At the GGA-PBEsol level, LaCe2In2 in Imm2 shows a calculated band gap of 0.00 eV.
According to TPSS, TiTa2NbC3 in R3m has a density of states within about 0.4 eV of the Fermi level of 0.477 states/eV per atom.
According to OFR2, Te replacing Sb (site 3 of 4) in ordered Ga0.2Al0.8As0.2Sb0.8 in R3m (1 out of 28) has a calculated gap between filled and empty levels of 0.000 eV.
At the r²SCAN level, La2Au3AgAl4 in P-4m2 shows a density of states within about 0.4 eV of the Fermi level of 0.500 states/eV per atom.
At the MACE-MPA-0 (machine-learned potential) level, Ir2CoNi in I-4m2 shows a shear modulus (Hill average) of 141.2 GPa, a Young's modulus (Hill average) of 364.0 GPa, an elastic constant C11 of 409.6 GPa, an elastic constant C12 of 223.0 GPa, an elastic constant C13 of 213.9 GPa and an elastic constant C33 of 472.1 GPa.
According to MS-B86bl, a neutral vanadium-on-Ir antisite defect (site 1 of 2) in VCrIr6 in P-6m2 (24-atom supercell, referenced to the pure elements) (remark: doubtful: it includes the strain energy of another functional's geometry) has a formation energy of -0.21 eV.
According to PET-MAD-S 1.6 (machine-learned potential), AgZnGa in P3m1 has a shear modulus (Hill average) of 14.24 GPa, a Young's modulus (Hill average) of 40.28 GPa, an elastic constant C11 of 89.56 GPa, an elastic constant C12 of 71.31 GPa, an elastic constant C13 of 66.07 GPa and an elastic constant C33 of 128.6 GPa.
According to PET-OMAD-S (machine-learned potential), ordered MgTe0.5S0.5 in Cm has a formation energy of -1.08 eV/atom.
According to r²SCAN, YZnSbO in P4/nmm has a lattice constant a of 4.070 Å, a lattice constant c of 9.435 Å, a density of 6.205 g/cm³, a mean distance to the nearest neighbour of 2.489 Å and a shortest distance between two atoms of 2.278 Å.
According to N12, Ta2VSi2(1 0 0) in P4/mbm (12.9 Å slab) has a density of states within about 0.2 eV of the Fermi level of 0.711 states/eV per atom.
According to r²SCAN, ScCu3Ga2 in P63/mmc has a volume of 14.4 Å³/atom.
According to LDA, Y4Ir3Au in P4/mmm has a formation energy of -0.82 eV/atom.